clean (111) surface of copper, (cyclopentadienyl)tris(dimethylamido)hafnium adsorbed on a full inhibitor layer of hexafluoroacetylacetone (enol) (bound by Hhfac → C5HO2F6* + ½ H2; 2.7 per nm²), 1.48 nm² cell by transition-state theory on optB88-vdW//r²SCAN+rVV10 (remark: not checked against measurements; with estimated vibrations) => log10 of the molecular desorption rate constant in s⁻¹ at 150 °C 10.3, log10 of the molecular desorption rate constant in s⁻¹ at 250 °C 12.0
bare TiN(100) surface, tricarbonyl(2,3-dimethylbutadiene)ruthenium adsorbed on a full inhibitor layer of acetylacetone (enol) (bound by Hacac → C5H7O2* + ½ H2; 3.4 per nm²), 1.78 nm² cell by transition-state theory on optB88-vdW//r²SCAN+rVV10 (remark: not checked against measurements; its electronic state is in doubt; with estimated vibrations) => log10 of the molecular desorption rate constant in s⁻¹ at 150 °C 12.1
a-Ta2O5 with an OH site density of 4.7 sites/nm², bis(ethylcyclopentadienyl)ruthenium adsorbed on a full inhibitor layer of bis(dimethylamino)dimethylsilane (bound by SiMe2(NMe2)2 + H* → SiC4H12N* + C2H7N; 3.1 per nm²), 1.27 nm² cell by transition-state theory on ωB97M-V//r²SCAN+rVV10 (remark: not checked against measurements; one patch of a glass that a learned potential made; the slab has a lower form; with estimated vibrations) => log10 of the molecular desorption rate constant in s⁻¹ at 150 °C 10.7, log10 of the molecular desorption rate constant in s⁻¹ at 250 °C 12.2
Cu2O(100) with a bridging OH density of 5.6 nm⁻², as a model of the native oxide on Cu, HfCl4 adsorbed on a full inhibitor layer of butanethiol (bound by BuSH + OH* → C4H9S* + H2O; 5.6 per nm²), less one molecule per cell,, 1.43 nm² cell by transition-state theory on r²SCAN+rVV10 (remark: not checked against measurements; with estimated vibrations) => log10 of the molecular desorption rate constant in s⁻¹ at 150 °C 12.9
NH2/NH3-terminated AlN(0001), with NH2 on 3/4 and NH3 on 1/4 of the topmost Al atoms, bis(acetylacetonato)dicarbonylruthenium adsorbed, 1.00 nm² cell by transition-state theory on rev-vdW-DF2//r²SCAN+rVV10 (remark: not checked against measurements; crowded by its periodic images; the polar slab has an unscreened field) => log10 of the molecular desorption rate constant in s⁻¹ at 150 °C 12.8
bare W(110), (cyclopentadienyl)trimethoxohafnium adsorbed on a full inhibitor layer of bis(dimethylamino)dimethylsilane (bound by SiMe2(NMe2)2 → SiC4H12N* + C2H6N*; 1.3 per nm²), 1.48 nm² cell by transition-state theory on r²SCAN+rVV10 (remark: not checked against measurements; with estimated vibrations) => log10 of the molecular desorption rate constant in s⁻¹ at 150 °C 11.8
a-SiO2 with an OH site density of 4.1 sites/nm², tetrakis(tert-butoxo)hafnium adsorbed on a full inhibitor layer of acetic acid (bound by AcOH + OH* → C2H3O2* + H2O; 3.4 per nm²), 1.45 nm² cell by transition-state theory on rev-vdW-DF2//r²SCAN+rVV10 (remark: not checked against measurements; one patch of a glass that a learned potential made; the slab has a lower form; with estimated vibrations) => log10 of the molecular desorption rate constant in s⁻¹ at 150 °C 11.5
fully OH-covered 4H-SiC(0001) with one OH on each top Si site, tricarbonyl(trimethylenemethane)ruthenium adsorbed, 0.98 nm² cell by transition-state theory on r²SCAN+rVV10 (remark: not checked against measurements; on the hexagonally stacked one of this polytype's two terraces) => log10 of the molecular desorption rate constant in s⁻¹ at 150 °C 12.3
clean (110) surface of molybdenum, tricarbonyl(cycloheptatriene)molybdenum adsorbed on a full inhibitor layer of butanal (bound by butanal → C4H7O* + ½ H2; 5.9 per nm²), 1.54 nm² cell by transition-state theory on r²SCAN+rVV10 (remark: not checked against measurements; with estimated vibrations) => log10 of the molecular desorption rate constant in s⁻¹ at 150 °C 12.3
hydroxylated m-ZrO2(-111) slab carrying 4.5 bridging OH per nm², tetrakis(dimethylamido)hafnium adsorbed on a full inhibitor layer of acetylacetone (enol) (bound by Hacac + OH* → C5H7O2* + H2O; 3.0 per nm²), 1.33 nm² cell by transition-state theory on HSE06-D3(BJ)//r²SCAN+rVV10 (remark: not checked against measurements; with estimated vibrations) => log10 of the molecular desorption rate constant in s⁻¹ at 150 °C 12.6
clean (111) surface of platinum, tetrakis(dimethylamido)hafnium adsorbed on a full inhibitor layer of trimethoxy(propyl)silane (bound by Si(nPr)(OMe)3 → SiC6H15O3* + ½ H2; 1.8 per nm²), 1.67 nm² cell by transition-state theory on optB88-vdW//r²SCAN+rVV10 (remark: not checked against measurements; with estimated vibrations) => log10 of the molecular desorption rate constant in s⁻¹ at 150 °C 10.2, log10 of the molecular desorption rate constant in s⁻¹ at 250 °C 12.7
bare Ru(0001), tetrakis(dimethylamido)hafnium adsorbed on a full inhibitor layer of pivalic acid (bound by tBuCOOH → C5H9O2* + ½ H2; 3.8 per nm²), 1.57 nm² cell by transition-state theory on r²SCAN+rVV10 (remark: not checked against measurements; with estimated vibrations) => log10 of the molecular desorption rate constant in s⁻¹ at 150 °C 12.3
wurtzite CoO(0001) with 5.7 bridging OH per nm² (a model of cobalt's native oxide), tetrakis(dimethylamido)hafnium adsorbed on a full inhibitor layer of butanethiol (bound by BuSH + OH* → C4H9S* + H2O; 5.7 per nm²), 1.40 nm² cell by transition-state theory on optB88-vdW//r²SCAN+rVV10 (remark: not checked against measurements; this method nearly closes the oxide's gap; with estimated vibrations) => log10 of the molecular desorption rate constant in s⁻¹ at 150 °C 11.2, log10 of the molecular desorption rate constant in s⁻¹ at 250 °C 12.7
β-Si3N4(0001) slab carrying 6.0 OH and 6.0 NH surface groups per nm², H2 adsorbed on a full inhibitor layer of bis(dimethylamino)dimethylsilane (bound by SiMe2(NMe2)2 + H* → SiC4H12N* + C2H7N; 2.0 per nm²), 1.50 nm² cell by transition-state theory on ωB97M-V//r²SCAN+rVV10 (remark: r2SCAN+rVV10 missed its lab check on layers' densities and losses; the slab has a lower form) => log10 of the molecular desorption rate constant in s⁻¹ at 150 °C 11.5, log10 of the molecular desorption rate constant in s⁻¹ at 250 °C 11.4, log10 of the molecular desorption rate constant in s⁻¹ at 350 °C 11.3, log10 of the molecular desorption rate constant in s⁻¹ at 450 °C 11.2
bare TiSi2(001) in the C54 phase, tetrakis(dimethylamido)hafnium adsorbed on a full inhibitor layer of trimethoxy(propyl)silane (bound by Si(nPr)(OMe)3 → SiC5H13O2* + CH3O*; 1.3 per nm²), 1.57 nm² cell by transition-state theory on rev-vdW-DF2//r²SCAN+rVV10 (remark: not checked against measurements; the slab has a lower form; with estimated vibrations) => log10 of the molecular desorption rate constant in s⁻¹ at 150 °C 12.4
amorphous Al2O3 with 7.2 OH per nm², tetrakis(dimethylamido)hafnium adsorbed on a full inhibitor layer of butylphosphonic acid (bound by BuPO3H2 + OH* → PC4H10O3* + H2O; 5.4 per nm²), 1.11 nm² cell by transition-state theory on optB88-vdW//r²SCAN+rVV10 (remark: not checked against measurements; one patch of a glass that a learned potential made; the reference layer relaxed to a lower form; the slab has a lower form; with estimated vibrations) => log10 of the molecular desorption rate constant in s⁻¹ at 150 °C 9.3, log10 of the molecular desorption rate constant in s⁻¹ at 250 °C 11.2, log10 of the molecular desorption rate constant in s⁻¹ at 350 °C 12.4
chlorine-passivated Si0.5Ge0.5(100)-(2×1) surface with a single Cl on every dimer atom, Si2H6 adsorbed, 1.22 nm² cell by transition-state theory on HSE06-D3(BJ)//r²SCAN+rVV10 (remark: not checked against measurements; a lower, reacted state exists; one random arrangement of the alloy) => log10 of the molecular desorption rate constant in s⁻¹ at 150 °C 12.3, log10 of the molecular desorption rate constant in s⁻¹ at 250 °C 12.8
H-terminated Si(100)-(2×1), one H per surface dimer atom, bis(cyclopentadienyl)dihydridomolybdenum adsorbed, 1.18 nm² cell by transition-state theory on rev-vdW-DF2//r²SCAN+rVV10 (remark: not checked against measurements) => log10 of the molecular desorption rate constant in s⁻¹ at 150 °C 12.5
a-HfO2 with an OH site density of 6.7 sites/nm², inhibitor layer of pyridine (bound by pyridine → pyridine*), 1.19 nm² cell, 0.8 molecules per nm² by transition-state theory on ωB97M-V//r²SCAN+rVV10 (remark: r2SCAN+rVV10 missed its lab check on layers' densities and losses; one patch of a glass that a learned potential made; this layer may not form) => log10 of the molecular desorption rate constant in s⁻¹ at 150 °C 1.0, log10 of the molecular desorption rate constant in s⁻¹ at 250 °C 4.1, log10 of the molecular desorption rate constant in s⁻¹ at 350 °C 6.2, log10 of the molecular desorption rate constant in s⁻¹ at 450 °C 7.6
a-Si2N2O with NH2, OH and NH surface densities of 1.7, 3.4 and 3.4 nm⁻², Ge2H6 adsorbed, 1.18 nm² cell by transition-state theory on rev-vdW-DF2//r²SCAN+rVV10 (remark: not checked against measurements; one patch of a glass that a learned potential made; the slab has a lower form) => log10 of the molecular desorption rate constant in s⁻¹ at 150 °C 12.4